DFT results

Formula  Symmetry  Method  Result  measured
TiMn6Al6  Imm2  DFT (r2SCAN)  mean Bader basin volume (Ti) 12.7 Å³; mean Bader basin volume (Mn) 16.4 Å³; mean Bader basin volume (Al) 13.2 Å³  -
RbNiRhF6  P312, #149  hybrid DFT (HSE06)  calculated least direct gap 4.67 eV  -
FrRb2H3  P-3m1, #164  r2SCAN+rVV10  electron mass (in the ab plane) 0.43 m_e; electron mass (along c) 0.63 m_e  -
CuN4H12I4  C2/m, #12  r2SCAN+U+rVV10  sizes of spin moments (with spin-orbit coupling, Cu) 0.67 μB; net spin moment (with spin-orbit coupling) 1.00 μB per formula unit  -
Mg2InTi3S8  R-3m  DFT (r2SCAN)  states at the Fermi level per eV per atom of its element (In 5s) 0.012; states at the Fermi level per eV per atom of its element (In 5p) 0.004; states at the Fermi level per eV per atom of its element (Ti 3d) 0.51; states at the Fermi level per eV per atom of its element (S 3p) 0.026  -
Li3CrH6  R-3c, #167  DFT (r2SCAN)  mean electron effective mass 2.00 electron masses  -
LaMg4Ge2  P42/mnm  DFT (r2SCAN)  field gradient Vzz (La) 4.59 ×10²¹ V/m²; field gradient's asymmetry (La) 0.14; quadrupole coupling size (La) 22.9 MHz; highest NQR line (La) 4.89 MHz; field gradient Vzz (Mg) -0.34 ×10²¹ V/m²; field gradient's asymmetry (Mg) 0.00  -
Na2Cu(C5O5)2·6H2O  P-1, #2  r2SCAN+rVV10  formation energy -0.95 eV per atom  -
Rh5Zn4Sn  P4/mmm, #123  DFT (r2SCAN)  mean Bader charge (Rh) -0.54 e; mean Bader charge (Zn) 0.46 e; mean Bader charge (Sn) 0.84 e  -
NbCo3Ga2  P4/mmm, #123  DFT (r2SCAN)  plasma frequency 4.11 eV; rms Fermi velocity 4.57 ×10⁵ m/s; resistivity times mean free path 13.8 ×10⁻¹⁶ Ω m²; lowest plasma frequency 2.73 eV; highest plasma frequency 4.65 eV; resistivity times mean free path along best axis 10.7 ×10⁻¹⁶ Ω m²  -
TiNb3Al2C2  P3m1, #156  DFT (r2SCAN)  electrons per atom (filled shells, C 2p) 3.2; band centre from the Fermi level (filled shells, C 2p) -4.35 eV  -
Zr2Cu2Zn  P4/mbm, #127  DFT (r2SCAN)  mean Bader charge (Zr) 1.51 e; mean Bader charge (Cu) -1.25 e; mean Bader charge (Zn) -0.52 e  -
Cs2AgPdF6  Fm-3m, #225  DFT (r2SCAN)  states at the Fermi level 0.15 per eV per atom  -
CaMo2O4  Cmcm, #63  r2SCAN+U shifted to the HSE06 gap  refractive index at 589 nm (along a) 2.43; refractive index at 589 nm (along b) 2.38; refractive index at 589 nm (along c) 2.35  -
PdAuGa  P-62m, #189  DFT (r2SCAN)  mean Bader basin volume (Pd) 16.3 Å³; mean Bader basin volume (Au) 19.4 Å³; mean Bader basin volume (Ga) 11.6 Å³  -
PbS  Cmcm  GW (G0W0 from r2SCAN)  calculated band gap 1.77 eV  PbS (phase not stated): band gap = 0.41 eV (bulk value)